| Compound | Symmetry | System | Method | Remark | Result |
|---|---|---|---|---|---|
| Fe1 Ir3 Ru1 | - | slab model of the (001) surface, thickness ≈ 10 Å, indices referred to the ordered cell, Pt substituted for the outermost Ir | GGA-PBEsol | - | density of states within about 0.2 eV of the Fermi level 1.197 states/eV per atom; spin polarisation near the Fermi level 9.67 %; largest spin moment on one atom 2.012 μB |
| Au2 In1 Zn2 | I4/mmm | neutral Zn-on-In antisite defect, 25-atom simulation cell | r²SCAN | - | density of states within about 0.4 eV of the Fermi level 0.315 states/eV per atom |
| S2 Se1 Y4 | R-3m | (11-20) surface plane, slab thickness = 5.8 Å | r²SCAN | - | mean distance to the nearest neighbour 2.682 Å; distance between the film's outermost nuclei 4.277 Å; shortest distance between two atoms 2.603 Å |
| Fe3Si | Fm-3m | Cr substituting for Si, 1 in 8 | vdW-DF2 | doubtful | density of states within about 0.4 eV of the Fermi level 0.991 states/eV per atom; spin polarisation near the Fermi level 8.35 %; net spin moment of the cell 38.84 μB; largest spin moment on one atom 2.526 μB |
| C1 Nb6 P2 | C2/m | - | GGA-PBEsol | - | density of states within about 0.4 eV of the Fermi level 0.462 states/eV per atom |
| As4 Ca3 Hg2 | C2/m | - | PET-OMAD-S (machine-learned potential) | - | volume 23.0 Å³ per atom |
| Al1 Cs1 H6 K1 Li1 | F-43m | - | GGA-PBEsol | - | electron effective mass 0.46 electron masses |
| Ca3 In12 Sn1 | P4/mmm | Hg substituting for In (site 1 of 5), site fraction 1/24 | r²SCAN | - | density of states within about 0.4 eV of the Fermi level 0.444 states/eV per atom |
| Hf1 Pt1 Se6 Sn1 | Cm | neutral missing Se atom (next to 1 Hf and 2 Sn), 27-atom simulation cell | r²SCAN+rVV10 | - | calculated widest gap near the Fermi level 0.627 eV; calculated gap between filled and empty levels 0.627 eV |
| Mn2 P4 Sc2 Ti3 Zr1 | Cm | - | GGA-PBEsol | - | calculated band gap 0.00 eV |
| Co1 Cu3 Ni1 Pt1 | Cm | - | EAM (force field) | - | transverse speed of sound in a polycrystal 2.196 km/s; elastic Debye temperature 324.2 K |
| LaAg2Al2 | I4/mmm | - | GGA-PBEsol | - | lowest optical phonon at the zone centre (negative if imaginary) 58.60 cm⁻¹ |
| wolframite-type GaTaO4 | - | Br substituting for O (next to 2 Ga and 1 Ta), site fraction 1/16 | MACE-MPA-0 (machine-learned potential) | - | substitution energy 4.66 eV |
| Cs1 I3 Na2 | C2/m | - | GGA-PBEsol | - | volume 39.3 Å³ per atom |
| Al7 As8 Ga1 | Amm2 | Hg substituting for Al (site 4 of 4), site fraction 1/21 | rVV10 | doubtful: it includes the strain energy of another functional's geometry | substitution energy 2.10 eV |
| Ta2 W1 | Cmcm | (001) surface plane, slab thickness = 9.2 Å | GGA-PBEsol | - | surface energy 2.90 J/m² |